{"formula": "amorphous Ga-Zn oxide (Ga:Zn = 1:5)", "case": "O atom (of a hydroxyl; neighbours Ga at 1.84 Å (which has 4 O), Zn at 2.03 Å (4 O); H at 0.987 Å; 0.99 Å from the defect) at interstitial H (charge +1; as a hydroxyl; nearest metals Zn at 2.3 Å, Zn at 2.4 Å, Zn at 2.4 Å, Ga at 2.6 Å and Zn at 3.1 Å)", "xc": "LAK on r2SCAN geometries", "remark": "such values missed their lab check; a learned potential made the glass; includes a lasting rearrangement of the glass; the sign means little, as η is near 1", "¹⁷O quadrupolar coupling constant C_Q [MHz]": -5.87, "asymmetry ηQ of the quadrupole coupling tensor": 0.83}
{"formula": "ordered Hf0.5Zr0.5O2", "sg": "Pc", "case": "C-Sr pair (C_O–Sr_Hf), polar orthorhombic phase, Hf and Zr in alternate (001) planes, charge +1, spin 1/2, on the O site with 2 Hf and 2 Zr at a mean 2.19 Å, about C1 symmetry, nucleus: O with 1 C at 1.39 Å, 2 Hf at 2.18 to 2.34 Å and 1 Zr at 2.31 Å, 1.39 Å from the atom with the most spin", "xc": "PBEsol on HSE06 geometries", "remark": "this charge is never the stable one", "¹⁷O Fermi contact term [MHz]": -5.27, "anisotropic part b of the ¹⁷O hyperfine interaction (A∥ = a_iso + 2b) [MHz]": -14.1, "¹⁷O quadrupolar coupling constant CQ [MHz]": -6.18, "net unpaired spin inside the atomic Voronoi polyhedron [electrons]": 0.089}
{"formula": "gaseous Ta(CH3S)Br4", "xc": "ωB97X-D3(BJ)", "permanent dipole moment [D]": 2.12}
{"formula": "tetragonal rutile O2Sn", "case": "Ga-Ga pair (Ga_Sn–Ga_Sn), lowest-energy configuration for each charge state", "xc": "DFT-r2SCAN", "remark": "the pair may not be bound; not checked against measurements", "double acceptor level (-/2-) above Ev [eV]": 0.61, "pressure dependence of the (-1/-2) level above EV, d(ET − EV)/dP [meV/GPa]": 3, "pressure coefficient of the depth of the (-1/-2) charge transition level below the conduction band edge [meV/GPa]": 50}
{"formula": "interstitial H near the interface of orthorhombic Hf0.5Zr0.5O2(100) on amorphous Al2O3", "case": "5.4 Å into the amorphous Al2O3 from interface 2, bonded to 1 O at charge +1, bonded to 2 Al at charge -1", "xc": "DFT-HSE06", "remark": "one site in one model; a metastable level; its depth differs with its charge; this method missed its lab check; includes rebonding", "vertical level for charge 0 → -1 above the VBM of orthorhombic Hf0.5Zr0.5O2 [eV]": 5.20, "energy gained by relaxing the defect in charge state -1 from the geometry of charge state 0 [eV]": 2.91, "vertical level for charge -1 → 0 above the VBM of orthorhombic Hf0.5Zr0.5O2 [eV]": 0.10, "energy gained by relaxing the defect in charge state 0 from the geometry of charge state -1 [eV]": 2.18, "configuration-coordinate difference ΔQ between the 0 and -1 charge states [amu^½ Å]": 9.5}
{"formula": "rupture of the Y–O linkage of Y(OH)2(H2O)–OSi(OH)3 (a molecular model of yttrium silicate) on reaction with HCl in water", "case": "3 extra explicit H2O, [preassociated etchant] = 1 M, via initial coordination of the entering group to the metal", "xc": "r2SCAN-D4/SMD//B3LYP-D4", "remark": "this method missed its lab check; includes the metal's uptake of water; the metal may hold too few waters; forms with a further bridge, which can be much lower, were left out", "relative free energy of the product complex (PC) at 25 °C, with the sum of the isolated reactants set to zero [kJ/mol]": -84.8}
{"formula": "the reaction Al(dmap)Cl2* → Al(dmap)Cl* + Cl* on Al-terminated Ni2Al3(10-11)", "case": "dmap: 1-dimethylamino-2-propoxide", "xc": "optB88-vdW//rev-vdW-DF2", "remark": "this method puts whole depositions too far uphill", "reaction energy relative to isolated adsorbed species, without coadsorbate interactions [eV]": -0.40}
{"formula": "amorphous In-Ga-Zn oxide (In:Ga:Zn = 2:1:3)", "case": "Zn atom (neighbours O at 1.90, 1.93, 1.98 and 2.43 Å; nearest metal Zn at 2.82 Å; 3.81 Å from the defect) at an O vacancy (charge +2; the missing O was bonded to 2 Ga and 1 Zn; nearest metals Ga at 1.4 Å, Zn at 2.2 Å, Ga at 2.5 Å, Zn at 2.7 Å and Zn at 2.8 Å)", "xc": "DFT-r2SCAN", "remark": "such values missed their lab check; a learned potential made the glass; includes a lasting rearrangement of the glass", "⁶⁷Zn quadrupole coupling C_Q (eQV_zz/h) [MHz]": 33.5, "asymmetry ηQ of the quadrupole coupling tensor": 0.69}
{"formula": "zinc-blende GaAs", "sg": "F-43m", "case": "interstitial W, net spin 3 μB at charge +3 and 2 μB at charge +2", "xc": "DD-r2SCAN", "remark": "such barriers missed their lab check, and real ones can be far lower", "electron capture barrier from Marcus theory (initial charge state +3) [eV]": 2.15, "classical hole capture barrier at charge +2 from the configuration coordinate diagram [eV]": 0.03, "Marcus hole-capture barrier, q = +2 [eV]": 0.03}
{"formula": "Ca and Si co-doped wurtzite AlN (16.7% and 16.7% of cation sites, respectively)", "case": "ε = +1% (biaxial), (0001) film, Al32Ca8Si8N48 SQS supercell, collective wurtzite-to-wurtzite inversion via the layered-hexagonal geometry", "xc": "DFT (LDA)", "remark": "the same calculation in r2SCAN+rVV10 missed its lab check; real films switch at far lower fields", "intrinsic coercive field from the maximum slope of the switching path, forward [MV/cm]": 35.1, "backward-switching intrinsic Ec, from the steepest gradient of the energy–polarization path [MV/cm]": 36.1}
{"formula": "gaseous Mo(CO)5(NMe3)⁺", "case": "doublet, cation of: pentacarbonyl(trimethylamine)molybdenum", "xc": "ωB97X-D3(BJ)", "length of the shortest bond between central Mo and ligand C [angstrom]": 2.071, "longest center-to-ligand Mo–C distance [angstrom]": 2.100, "internuclear separation R(Mo–N) [angstrom]": 2.306, "smallest ∠(C–Mo–C) [°]": 84, "maximum C-Mo-C angle [°]": 176, "minimum C-Mo-N angle [°]": 91}
{"formula": "vacant As site near the boundary between Al2O3 and In0.5Ga0.5As(110)", "case": "0.6 Å into the In0.5Ga0.5As from interface 1, the upper (110) face of In0.5Ga0.5As against Al2O3, at a site bonded to 1 Al + 2 Ga + 1 In", "xc": "DFT-HSE06", "remark": "one site in one model; this method missed its lab check", "A_iso(69Ga) of the atom with the highest spin population, q = 0 [MHz]": 1159.6}
{"formula": "one F atom on free-standing monolayer h-BN with a Stone-Wales defect", "case": "the relaxed defect's two sides differ, and one is called the upper", "xc": "r2SCAN+rVV10", "remark": "bonds of the sheet break open; the atom heals the defect", "zero-point correction to the barrier to pass through the sheet from where it lands (from above) [eV]": 0.01}
{"formula": "HfO2:Y (Pca2₁, 6.25% cation-site substitution, 1.56% of O sites vacant for charge balance)", "case": "(111) film, 0% biaxial strain, Hf30Y2O63 SQS cell, homogeneous polarization switching via Pbcm with O crossing the cation planes", "xc": "DFT-PBEsol", "remark": "not checked against measurements", "ferroelectric switching energy barrier [meV per formula unit]": 165.1, "relative energy of the reversed state (initial state = 0, dopants not redistributed) [meV per formula unit]": 2.9, "Ps = ΔP/2 along the c axis [μC cm⁻²]": 67.1}
{"formula": "p(2×2)-O on Ir(111) at a quarter monolayer in fcc hollows", "case": "band of the Ru-C stretch of CH bonded to two C and Ru (mixed with the skeletal bend at C bonded to three C and Ru; skeletal bend at CH bonded to two C and Ru; 5 modes per cell) at the reacting site after the step Ru(EtCp)2 → C14H17Ru* + H* (Ru(EtCp)2 dissociates at a C-H bond of an ethyl's CH3), computational cell 1.0 nm² in area", "xc": "r2SCAN+rVV10", "remark": "such values missed their lab check in r2SCAN+rVV10; the product may have lower forms", "harmonic wavenumber of the lowest mode in the band [cm-1]": 351, "harmonic wave number of the uppermost mode in the band [cm-1]": 429}
{"formula": "H_i in the interfacial region of GeO2 on Ge(001)", "case": "d = 2.5 Å into Ge from interface 2, O-bonded (1) for q = +1, Ge-bonded (1) for q = -1", "xc": "DFT-HSE06", "remark": "one site in one model; includes a wider rearrangement of the stack; not converged with the cell's size; its depth differs with its charge; this method missed its lab check; includes rebonding", "configuration-coordinate difference ΔQ between the +1 and -1 charge states [amu^½ Å]": 20.5}
{"formula": "the reaction Ru(CH3C(CH2)CHC(CH2)CH2)(dmpd)* → Ru(dmpd)* + CH3C(CH2)CHC(CH2)CH2* on Ru(10-15)", "case": "dmpd: 2,4-dimethylpentadienyl", "xc": "RPBE//rev-vdW-DF2", "remark": "only an estimate, as no saddle converged", "intrinsic activation energy of the surface step, from the adsorbed reactant [eV]": 0.66}
{"formula": "InGaZnO4 (amorphous)", "case": "O atom (bonded to 2 In and 1 Ga; 3.06 Å from the defect) at an O vacancy with one H 3.5 Å away (charge -1; as H on metal; the missing O was bonded to 3 In and 1 Ga; the metals nearest to the vacant site are In at 1.6 Å, In at 1.8 Å, In at 2.2 Å, Zn at 3.5 Å and Ga at 3.6 Å)", "xc": "LAK on r2SCAN geometries", "remark": "such values missed their lab check; a learned potential made the glass; metals trap two of the electrons, and in HSE06 such forms are almost never as stable as charge +1", "¹⁷O quadrupolar coupling constant C_Q [MHz]": 4.19}
{"formula": "CHf", "sg": "Fm-3m", "case": "substitutional Sn on the C site (Sn_C)", "xc": "RPBE on r2SCAN geometries", "remark": "not checked against measurements", "dissolution energy of Sn with bulk Sn and diamond as reference states [eV]": 6.65}
{"formula": "CMo", "sg": "P-6m2", "case": "vacancy-mediated migration of Ir, replacing carbon, with a carbon-site vacancy as its partner", "xc": "optB86b-vdW on r2SCAN geometries", "remark": "not checked against measurements; may not be converged with the cell's size; the host rearranges differently round the pair and the lone vacancy", "Eb(solute–vacancy), with Eb > 0 for attraction [eV]": 1.25}
{"formula": "alpha-cristobalite SiO2 (101) surface carrying 4.9 × 10¹⁴ single silanols/cm²", "case": "band of the Si-O stretch of OH bonded to Si (mixed with the bend of OH bonded to Si; motion of the slab's own bonds; the lower in wavenumber of 2 such; 2 modes per cell) at the reacting site before the step O-SiMe3* + SiH(NMe2)3 → O-SiH(NMe2)2* + SiMe3(NMe2) (earlier: SiMe3(NMe2) binds at O-H and loses NMe2 as HNMe2), computational cell 1.6 nm² in area", "xc": "rev-vdW-DF2", "remark": "not checked against measurements", "infrared intensity per cell for polarization perpendicular to the surface [km/mol]": 180}
{"formula": "clean tantalum (110) surface", "case": "ordered monolayer of the thiol C6HF5S (R-SH → RS* + ½ H2, R = pentafluorophenyl), 4.35 molecules/nm², 2 per cell", "xc": "r2SCAN+rVV10 on rev-vdW-DF2 geometries", "remark": "this kind of calculation missed its lab check; such changes were mostly too negative", "work function difference (coated minus uncoated) [eV]": -0.44}
{"formula": "indium zinc oxide (amorphous, 1 In per 3 Zn)", "case": "H atom (neighbours Zn at 1.63 Å (which has 3 O), Zn at 1.68 Å (4 O); nearest O at 2.45 and 2.77 Å) at interstitial H (charge -1; as H on metal; nearest metals Zn at 1.6 Å, Zn at 1.7 Å, Zn at 2.8 Å, Zn at 3.1 Å and Zn at 3.2 Å)", "xc": "DFT-r2SCAN", "remark": "such values missed their lab check, which had only other elements; a learned potential made the glass; usually not the lowest form at this charge; includes a lasting rearrangement of the glass", "C_Q (e²qQ/h) of ²H [MHz]": 0.082, "asymmetry ηQ of the quadrupole coupling tensor": 0.19}
{"formula": "AlN", "case": "Be-C pair (Be_Al–C_N), charge -1, spin 1/2, about C3v symmetry, nucleus: Al with 4 N at 1.89 to 1.90 Å, 4.79 Å from the atom with the most spin, mean of 3 alike", "xc": "DFT-HSE06", "aluminum-27 nuclear quadrupole coupling eQV_zz/h [MHz]": 0.96, "asymmetry of the EFG tensor": 0.84, "net unpaired spin inside the atomic Voronoi polyhedron [electrons]": 0.004, "net s-electron spin within the atom's projector augmented-wave sphere [electrons]": 0.001, "net p-electron spin within the atom's projector augmented-wave sphere [electrons]": 0.002, "d-projected spin magnetization within the atom's PAW sphere [electrons]": 0.001}
{"formula": "(Be, Sn) co-doped layered hexagonal GaN with 4.17% Be and 4.17% Sn on the cation sites, layers held flat", "case": "zero pressure, one Ga44Be2Sn2N48 SQS", "xc": "DFT (LDA)", "remark": "not checked against measurements", "lattice parameter a [angstrom]": 3.270, "lattice parameter c [angstrom]": 4.722}
{"formula": "RP-phase Sr5Ti4O13 co-doped with 1 Al and 1 Nb at the Ti site per 2 f.u.", "case": "lowest-energy arrangement found, stress-free, space group C2, axes of the ideal Ruddlesden-Popper cell with a ≤ b, single domain at 0 K, clamped strain", "xc": "r2SCAN+rVV10 with PBEsol's Born charges and ε∞", "remark": "this method missed its lab check", "secant permittivity along a between ±1 MV/cm": 104, "field-induced polarization along a at 1 MV/cm [μC cm⁻²]": 9.12, "volumetric energy density on charging to 1 MV cm⁻¹ along a [J/cm³]": 4.06}
{"formula": "bare InP (110) substrate", "case": "Cl atom (bonded to In of the surface) of reacted SiH2Cl2 (split into ClH2Si (on P) and Cl (on In)), θ = 0.68 nm⁻²", "xc": "PBEsol ΔSCF on r2SCAN+rVV10 geometries", "remark": "not checked against measurements; other products may be lower", "Cl 2p3/2 core-level shift (CLS) from the line of Cl bound to Si in gas-phase SiH2Cl2 [eV]": -3.84}
{"formula": "amorphous phase of In-Ga-Zn-O with 10:1:1 cation stoichiometry", "case": "O atom (bonded to 4 In at 2.11 to 2.17 Å), pristine, quenched model 7", "xc": "HSE06 on r2SCAN geometries", "remark": "such values missed their lab check; a learned potential made the glass", "¹⁷O quadrupolar coupling constant C_Q [MHz]": -1.15}
{"formula": "GaN", "case": "F-S pair (F_N–S_N), spin magnetic moments of 0 and 1 μB in charge states +3 and +2, respectively, metastable in charge state +3", "xc": "DD-r2SCAN", "remark": "one charge is never the lowest (negative U); the pair isn't bound at some charges; one vibration describes it poorly; such barriers missed their lab check, and real ones can be far lower", "classical hole capture barrier at charge +2 from the configuration coordinate diagram [eV]": 0.16}
{"formula": "Ga on Hf's site near the interface of amorphous HfO2 on amorphous InGa3Zn2O8", "case": "1.7 Å into the amorphous HfO2 from interface 1, at a site bonded to 5 O", "xc": "DFT-HSE06", "remark": "one site in one model; this method missed its lab check; includes rebonding", "vertical charge transition level above the VBM of amorphous InGa3Zn2O8 (charge 0 → -1) [eV]": 2.35, "energy gained by relaxing the defect in charge state -1 from the geometry of charge state 0 [eV]": 1.31, "configuration-coordinate difference ΔQ between the 0 and -1 charge states [amu^½ Å]": 5.4}
{"formula": "gas-phase ligand exchange ScCp2Cl + AlCl3 → ScCpCl2 + AlCpCl2", "xc": "ωB97X-D3(BJ)", "entropy change of the reaction at 298 K and 1 bar [J/(mol K)]": 35.1, "ΔZPE_rxn [kJ/mol]": -1.3}
{"formula": "Al monomer at a close-packed step on Rh(100)", "xc": "DFT-PBEsol", "remark": "the same calculation in r2SCAN+rVV10 missed its lab check on barriers", "terrace migration energy for hopping, upper terrace [eV]": 1.009, "Ed for hopping along the lower side of the step edge [eV]": 0.665, "energy barrier for an adatom at the upper step edge to hop down to the lower terrace [eV]": 1.319, "Ehrlich–Schwoebel barrier for hopping (step-descent saddle energy minus terrace saddle energy) [eV]": 0.412, "push-out barrier for step descent, from the upper edge [eV]": 1.176, "ΔEES for the exchange mechanism, ETS(descent) − ETS(terrace) [eV]": 0.269}